First-principles data

1. gaseous GeMe(NMe2), name: (dimethylamido)(methyl)germanium: G0W0@ωB97X-D3(BJ)//ωB97X-D3(BJ) (remark: not checked against measurements) ionization energy of occupied level 10, counted from the highest, degenerate levels grouped 20.4 eV, ionization energy of occupied level 11, counted from the highest, degenerate levels grouped 22.0 eV, ionization energy of occupied level 12, counted from the highest, degenerate levels grouped 22.9 eV, ionization energy of occupied level 13, counted from the highest, degenerate levels grouped 27.6 eV
2. non-crystalline In-Zn oxide of metal composition In:Zn = 1:5, Zn atom (bonded to 3 O; to 4 O without the defect; 3.11 Å from the defect) at an O vacancy holding one H (charge +1; as H on metal; the missing O was bonded to 4 Zn; nearest metals Zn at 1.9 Å, Zn at 2.0 Å, Zn at 2.1 Å, Zn at 2.1 Å and Zn at 3.5 Å): r2SCAN (remark: not checked against measurements; a learned potential made the glass; without the cell's charged background, about 0.2 eV higher per unit of positive charge; with the core hole its sign may differ) Zn 1s BE shift (initial state only) vs. mean Zn BE of the defect-free film 0.86 eV, Zn 1s binding energy shift in the initial-state approximation, relative to the same atom without the defect 0.57 eV
3. hfac adsorbed on Al/Cu-terminated η2-CuAl(001) (axes b < c < a), hfac: hexafluoroacetylacetonate: RPBE//rev-vdW-DF2 (remark: the same calculation in rev-vdW-DF2 missed its lab check; some starts fell apart, so it may be short-lived) ΔE_form (ref. H₂O(g), CH₄(g), HF(g), H₂(g)) 9.66 eV
4. bare Ni(111) surface, ordered monolayer of the amine C18H39N (R-NH2 → RNH2*, R = octadecyl), 5.5 molecules per nm², 2 per cell: r2SCAN+rVV10 on rev-vdW-DF2 geometries (remark: not checked against measurements) reaction energy per molecule relative to the uncoated surface and gas-phase molecules (negative = favorable) -2.32 eV, substrate work function before coating 5.01 eV
5. Cp–SiI₂ bond breaking, cyclo[CH(SiI₂)CHCHCHCH]* → (Cp)* + SiI₂*, on Si/Ti-terminated C54 TiSi₂ (131) (lattice parameters a < b < c): harmonic transition-state theory on optB88-vdW//rev-vdW-DF2 (remark: the same calculation in rev-vdW-DF2 missed its lab check on barriers) 200 °C forward rate constant, log10(k/s⁻¹) 6.3, 300 °C forward rate constant, log10(k/s⁻¹) 7.6, 400 °C forward rate constant, log10(k/s⁻¹) 8.5, log10 kb (s⁻¹ per site, unit coverages) at 300 °C 0.5
6. Si(110) with adsorbed H covering the rest of the surface, band of the bend of SiH bonded to three Si (4 modes per cell) beside the reacting site before the step SiH3CH3(g) → SiH3* + CH3* (at two bonded surface atoms (bare Si and bare Si)), 1.3 nm² cell: r2SCAN+rVV10 harmonic frequency ω of the band's lowest-frequency mode 589 cm-1, highest harmonic frequency in the band 649 cm-1
7. the reactant complex of the gas-phase protolysis RuCl4 + N2H4 → Ru(NH2NH)Cl3 + HCl, singlet: ωB97X-D3(BJ) ruthenium–chlorine distance for the bond that the reaction cleaves 2.20 Å, Ru-Cl Mayer bond order (bond broken by the reaction) 1.02, hydrogen–nitrogen distance for the bond that the reaction cleaves 1.02 Å, H-N Mayer bond order (bond broken by the reaction) 0.98, Ru–N separation for the bond created by the reaction 2.15 Å, Mayer bond order of the new Ru–N bond made by the reaction 0.56
8. Nb (Im3̄m), randomly located carbon interstitial defects (C_i), 6.0 per 100 lattice sites, atoms at rest, averaged over directions: r2SCAN + Kubo-Greenwood on PBEsol geometries (remark: not checked against measurements) residual resistivity ρ0 29.6 μΩ-cm, residual resistivity per unit defect concentration 4.9 μΩ cm per % of sites
9. monoclinic (P21/c) Hf0.5Zr0.5O2 with Ge on 3.12% of the cation sites and Ce on 3.12% of the cation sites, stress-free, one quasi-random Hf15Zr15GeCeO64 cell: r2SCAN (remark: not checked against measurements) average high-frequency dielectric constant ε∞ 4.74
10. W/o-Hf₀.₅Zr₀.₅O₂/W stack in short circuit ((001)-oriented Pca2_1 film, (110)-oriented metal), 8 cation planes thick, ordered alloy, bcc W strained to fit the film, abrupt single-domain model, polarization counted from cubic fluorite, with 1/2 N added for each outermost cation at its top interface, polarized toward the top interface: PBEsol on r2SCAN+rVV10 geometries (remark: not checked against measurements) change in conduction band offset at the top electrode relative to the stoichiometric interface -0.05 eV
11. single Fe atom on unsupported graphene with a six-carbon hole (one ring) functionalized with H, one per rim atom on all 6 rim atoms: r2SCAN+rVV10 (remark: not checked against measurements; the top is a crossing of two electronic states; assumes that the spin changes freely) through-sheet diffusion barrier from where the atom lands 1.01 eV
12. acid dissociation equilibrium C₄H₆O₅ ⇌ H⁺ + C₄H₅O₅⁻ in aqueous solution, ligand, in any protonation state: L-malate: r2SCAN-D4/SMD//B3LYP-D4 with no outer waters and a literature proton hydration energy (remark: the same calculation in ωB97M-V/SMD missed its lab check; the method's mean absolute error on like measurements is 3.4 log units) −log₁₀ Ka (T = 25 °C) 4.4
13. zircon-type O₄SiZr, P substituting for Si adjacent to an O vacancy defect (P_Si–Vac_O), charge 0, spin 1/2, about Cs symmetry, nucleus: P with 3 O at 1.60 to 1.63 Å, part of the defect, 3.08 Å from the atom with the most spin: r2SCAN on HSE06 geometries (remark: the isotropic part lacks core polarization) ³¹P Fermi contact hyperfine constant 952 MHz, axial hyperfine parameter b of phosphorus-31 (with A∥ = a + 2b) 26.2 MHz
14. MgO (magnesium oxide), Cu substituting for Mg (Cu_Mg), net spin 1 μB at charge 0 and 0 μB at charge -1: r2SCAN + one-dimensional multiphonon theory with HSE06 coupling (remark: from an extrapolated curve; other routes probably dominate; such values missed their lab check badly, and real capture can be far faster) direct multiphonon hole capture cross-section at 300 K, charge state -1 1.6e-23 cm²
15. polar Pca2_1 ZrO₂(001) slab between the B faces of two TiB₂(0001) electrodes shorted together, 8 cation planes thick, AlB2-type TiB2 strained to fit the film, abrupt single-domain model, polarization counted from cubic fluorite: HSE06 band edges on the r2SCAN+rVV10 line-up (remark: this method missed its lab check) conduction-band offset from the electrode Fermi level (P away from the interface) 1.97 eV, conduction-band offset from the electrode Fermi level (P toward the interface) 2.64 eV, hole barrier height for polarization directed away from the interface 3.62 eV, Schottky barrier for holes ΦBp (P toward the contact) 2.95 eV
16. TaN (tantalum nitride) (P6̄2m), Hf diffusion by exchange with a vacancy, on Ta's site, paired with a vacancy of Ta: RPBE on r2SCAN geometries (remark: the same calculation in r2SCAN missed its lab check; may not be converged with the cell's size) activation energy for diffusion with a frozen-in vacancy concentration 3.59 eV
17. gas-phase oxidative addition Pt(acac)2 + Si2H6 → Pt(SiH3)2(acac)2, acac: acetylacetonate: transition-state theory with Eckart tunneling on PBE0-D3(BJ)//ωB97X-D3(BJ) (remark: the same calculation in ωB97M-V missed its lab check on rates; may be far slower at low pressure) log₁₀ of the rate coefficient in cm³ molecule⁻¹ s⁻¹ at 300 °C in the high-pressure limit -23.9
18. Mn_Co at the Σ9 (221)[11̄0] STGB in fluorite-type CoSi₂, 2.36 solute atoms per nm²: LDA + Landauer transport (remark: the same calculation in r2SCAN missed its lab check on pure metals' clean boundaries; a lower, rearranged form isn't counted; what a magnetic solute adds depends strongly on the functional; the functionals differ on the solute's moment; may not be converged) spin-up resistance-area product 3.33 fΩ m², spin-down channel area-specific resistance 2.83 fΩ m²
19. H interstitial defect near the Si₃N₄–GaN(11̄00) interface, 1.3 Å into the amorphous Si3N4 from interface 2, bonded to 1 N at charge +1, bonded to 1 Si at charge -1: HSE06 (remark: one site in one model; one charge is only metastable; its depth differs with its charge; this method missed its lab check) thermodynamic charge transition level ε(+1/-1) referenced to the GaN valence band maximum 3.78 eV, Ec − E(+1/-1), GaN -0.57 eV, defect level (+1/-1) above EV of a-Si₃N₄ 2.78 eV, Ec − E(+1/-1), amorphous Si₃N₄ 1.66 eV
20. aqueous cleavage of the Si-O bond of Si(OH)3-OSO2OH (a cluster model of SiO2 in sulfuric acid) by OH⁻ with N(CH3)4⁺, 3 further explicit waters, etchant at 1 mol/L, its parts already together, an alternative to the lowest path found, associative path: r2SCAN-D4/SMD//B3LYP-D4 (remark: this method missed its lab check) maximum Gibbs energy rise from the reactants or any minimum to a later transition state at 25 °C 43.9 kJ mol⁻¹
21. W2C (P-31m), Bi migration by the vacancy mechanism, on W's site, paired with a vacancy of W, rich limits set by the pure elements or spontaneous vacancies, ignoring other compounds: optB86b-vdW on r2SCAN geometries (remark: the same calculation in r2SCAN missed its lab check; diffusion in real samples may be far faster) activation energy for diffusion including vacancy formation in the tungsten-rich limit 3.64 eV, activation energy for diffusion including vacancy formation in the carbon-rich limit 3.56 eV
22. amorphous 1:4:1 indium-gallium-zinc oxide, O atom (bonded to 3 Ga; 2.74 Å from the defect) at interstitial H (charge -1; as a hydroxyl; nearest metals Ga at 2.5 Å, Ga at 2.6 Å, In at 2.8 Å, Ga at 2.8 Å and Ga at 3.6 Å): r2SCAN (remark: such values missed their lab check; a learned potential made the glass; metals trap two of the electrons, and in HSE06 such forms are almost never as stable as charge +1) ¹⁷O C_Q 5.12 MHz, ηQ 0.31
23. HCOOH(ads) → HCOO(ads) + H(ads) on Mo(321) at a N(CH₃)₂ precoverage of 3.6 nm⁻², 1.11 nm² cell: RPBE//rev-vdW-DF2 (remark: any barrier to entering the layer is left out) apparent activation barrier, referenced to the gas-phase reactant 0.44 eV
24. amorphous 2:1:3 indium-gallium-zinc oxide, Ga atom (bonded to 5 O; 2.91 Å from the defect) at an O vacancy (charge 0; the missing O was bonded to 2 In and 1 Zn; nearest metals Zn at 1.3 Å, In at 2.1 Å, In at 2.2 Å, Ga at 2.9 Å and Ga at 3.0 Å): HSE06 on r2SCAN geometries (remark: such values missed their lab check; a learned potential made the glass) ⁷¹Ga quadrupole coupling C_Q (eQV_zz/h) 9.9 MHz
25. aqueous species PtI(H₂O)₃⁺, square planar, singlet: ωB97M-V/SMD//B3LYP-D4 with no outer waters HOMO energy -8.997 eV, E_LUMO (possibly a diffuse state) -0.381 eV, implicit solvation energy -343.3 kJ mol⁻¹, dipole moment in the center-of-mass frame 13.65 D
26. WF₆ adsorbed on Si-terminated tetragonal WSi₂(112) precovered with 4.8 CH₃ per nm², 1.24 nm² cell: rev-vdW-DF2 (remark: this method missed its lab check on clean surfaces) ΔE_ads (negative for stable adsorption) -0.48 eV
27. clean Al(111) surface, O atom (bonded to C, and to Al of the surface) of intact adsorbed hexafluoroacetylacetone (enol), coverage 0.91 per nm²: r2SCAN+rVV10 O-C bond distance 1.32 Å, length of the O-Al bond to the substrate 1.80 Å, vertical position with respect to the top non-H surface atom prior to adsorption 2.0 Å
28. amorphous 2:1:2 indium-gallium-zinc oxide, O atom (bonded to 1 In and 2 Ga; 3.67 Å from the defect) at interstitial H (charge -1; as a hydroxyl; nearest metals In at 2.6 Å, In at 2.7 Å, Ga at 2.7 Å, In at 2.8 Å and In at 3.0 Å): r2SCAN (remark: not checked against measurements; a learned potential made the glass; it may ionize in a larger cell; metals trap two of the electrons, and in HSE06 such forms are almost never as stable as charge +1; includes a lasting rearrangement of the glass; without the cell's charged background, about 0.2 eV higher per unit of positive charge; with the core hole its sign may differ) O 1s BE shift (initial state only) vs. mean O BE of the defect-free film 0.16 eV, O 1s binding energy shift in the initial-state approximation, relative to the same atom without the defect -0.08 eV
29. cubic (zinc-blende) ZnS(110) with H₂S adsorbed two-thirds molecularly and one-third dissociatively as SH and H, at one molecule per surface Zn site, band of the S-H stretch of weakly hydrogen-bonded SH bonded to Zn (one mode per cell), 1.2 nm² cell: PBEsol (remark: not checked against measurements) IR intensity per cell with the field normal to the surface 8.7 km/mol
30. non-crystalline Ga-Zn oxide of metal composition Ga:Zn = 2:1, O atom (neighbours Ga at 1.82 Å (which has 4 O), Ga at 1.88 Å (4 O), Zn at 1.99 Å (4 O)), defect-free, quenched sample 6, 1 eV broadening, energy scale calibrated to ZnO's measured peak: r2SCAN with a full core hole (remark: such values missed their lab check; a learned potential made the glass) photon energy at which the O K-edge absorption cross section first reaches 0.25 Mb 532.43 eV, O K-edge absorption centroid position in the 528–548 eV window 539.33 eV, oxygen K-edge absorption peak energy (1st of 3 peaks) 533.7 eV, position of the 2nd of 3 oxygen K-edge absorption peaks 539.9 eV, O K-edge XAS peak energy E_peak (3rd of 3) 542.4 eV
31. ordered Hf₀.₅Zr₀.₅O₂ (Pc), Hf vacancy defect (Vac_Hf), net spin 1 μB at charge -3 and 0 μB at charge -4: r2SCAN (remark: one charge is never the lowest (negative U); the host also self-traps holes; such energies were too low in their lab check) vertical emission energy for radiative hole capture at charge state -4 0.20 eV, E_opt (vertical), hole photoionization to the valence band from charge -3 2.55 eV
32. GaAs (gallium arsenide), Ir substituting for Ga (Ir_Ga), net spin 2 μB at charge 0 and 3 μB at charge -1: HISS (remark: the spin is unsure) mass-weighted displacement ΔQ between charge states 0 and -1 2.40 amu^½ Å, maximum displacement of any atom between the q = 0 and q = -1 geometries 0.10 Å